HSE06 gives a neutral Zr antisite on the Cu site (Zr(Cu)) in Al2CuZr (space group P4/mmm, no. 123) (supercell size: 32 atoms, reference: pure elements) (remark: doubtful: it includes the strain energy of another functional's geometry) a formation energy of 0.79 eV. HSE06 predicts that a neutral native Se interstitial (Se(i)) in Pb3SSe2 (space group C2/c, no. 15) (supercell size: 36 atoms, reference: pure elements) has a formation energy of 1.58 eV. rVV10 gives a neutral Se-site vacancy (V(Se)) (site 8 of 8) in Pt5SSe8Te (space group P3m1, no. 156) (supercell size: 45 atoms, reference: pure elements) a formation energy of 1.41 eV. MACE-MPA-0 (machine-learned potential) predicts that a neutral Au antisite on the Pd site (Au(Pd)) (next to 2 Au and 10 Pd) in AuPd8 (space group I4/mmm, no. 139) (27-atom supercell, Au-rich conditions) has a formation energy of -0.11 eV. r2SCAN predicts that a neutral O-site vacancy (V(O)) (site 1 of 3) in melilite-type MnSr2Si2O7 (supercell size: 48 atoms, reference: pure elements) has a formation energy of 5.72 eV. HSE06 gives a neutral Al antisite on the Zn site (Al(Zn)) (site 1 of 3) in Al3InZn4Sr2 (space group P-4m2, no. 115) (supercell size: 30 atoms, reference: pure elements) (remark: doubtful: it includes the strain energy of another functional's geometry) a formation energy of -0.19 eV. SCAN+rVV10 gives a neutral Te-site vacancy (V(Te)) in PbRb2Te2 (space group Ibam, no. 72) (supercell size: 30 atoms, reference: pure elements) (remark: doubtful: it includes the strain energy of another functional's geometry) a formation energy of 2.22 eV. r2SCAN gives a neutral S-site vacancy (V(S)) (5-fold site) in CsPS3 (space group Immm, no. 71) (supercell size: 40 atoms, reference: pure elements) a formation energy of 1.09 eV. PET-MAD-S 1.6 (machine-learned potential) gives a neutral S interstitial in LaAuS2 (space group Pc) (32-atom cell, from the pure elements) a formation energy of 0.15 eV. r2SCAN+SOC gives a neutral Hg antisite on the Se site (Hg(Se)) (site 2 of 3) in Zn3Hg2Se5 (space group Cm, no. 8) (supercell size: 30 atoms, reference: pure elements) (remark: doubtful: it includes the strain energy of another functional's geometry) a formation energy of 2.42 eV. PBEsol gives a neutral Sb vacancy in Nb2CSb (space group R-3m) (28-atom cell, from the pure elements) a formation energy of 2.08 eV. MACE-MPA-0 (machine-learned potential) predicts that a neutral Ge-site vacancy (V(Ge)) in Ta2Ti2GeSi (space group P4mm, no. 99) (supercell size: 24 atoms, reference: pure elements) has a formation energy of 3.63 eV. MACE-MPA-0 (machine-learned potential) predicts that a neutral N-site vacancy (V(N)) in CaSrNI (space group P-6m2, no. 187) (supercell size: 32 atoms, reference: pure elements) has a formation energy of 3.19 eV. r2SCAN+rVV10 gives a neutral Sr vacancy in SrZr2Pt2 (space group I4/mmm) (25-atom cell, from the pure elements) a formation energy of 2.73 eV. r2SCAN+rVV10 gives a neutral Al-on-Ni antisite in Nb2NiAl3 (space group P63/mmc) (36-atom cell, from the pure elements) (remark: doubtful: it includes the strain energy of another functional's geometry) a formation energy of 0.77 eV. PBEsol predicts that neutral Li in an interstitial position (Li(i)) in AgCsPSe3 (space group P2_1/c, no. 14) (supercell size: 24 atoms, reference: pure elements) has a formation energy of -0.24 eV. PBEsol predicts that neutral O in an interstitial position (O(i)) in Sn3GeSi2 (space group I-4m2, no. 119) (supercell size: 30 atoms, reference: pure elements) has a formation energy of -2.27 eV. PBEsol+D3(BJ) gives a neutral Al-site vacancy (V(Al)) (site 1 of 3) in Al3Ga2P4As (space group Imm2, no. 44) (supercell size: 30 atoms, reference: pure elements) (remark: doubtful: it includes the strain energy of another functional's geometry) a formation energy of 4.55 eV. r2SCAN predicts that a neutral O vacancy (site 2 of 7) in MgZn6O7 (space group Cm) (28-atom cell, from the pure elements) has a formation energy of 4.60 eV. PBEsol gives a neutral Ca-site vacancy (V(Ca)) in Cu4RhCa (space group F-43m, no. 216) (supercell size: 24 atoms, reference: pure elements) a formation energy of 3.22 eV. r2SCAN+rVV10 predicts that a neutral Zn antisite on the Ga site (Zn(Ga)) in Ga2ZnY (space group P4/mmm, no. 123) (supercell size: 32 atoms, reference: pure elements) has a formation energy of 0.45 eV. SOGGA11 predicts that a neutral native Sn interstitial (Sn(i)) in Sn4Ni3PdSr2 (space group P-4m2, no. 115) (supercell size: 30 atoms, reference: pure elements) (remark: doubtful: it includes the strain energy of another functional's geometry) has a formation energy of 2.65 eV. WC gives a neutral Zn-site vacancy (V(Zn)) (site 1 of 2) in AlZn2Ba (space group R3m, no. 160) (supercell size: 32 atoms, reference: pure elements) (remark: doubtful: it includes the strain energy of another functional's geometry) a formation energy of 0.88 eV. LDA predicts that a neutral W-site vacancy (V(W)) (10-fold site) in W2B3 (space group Imm2, no. 44) (25-atom supercell, B-rich conditions) (remark: doubtful: it includes the strain energy of another functional's geometry) has a formation energy of 1.81 eV.